DFT results

* LaScAl₂O₆ (lanthanum scandium aluminum oxide) [Imm2]: revTPSS volume 10.3 Å³ per atom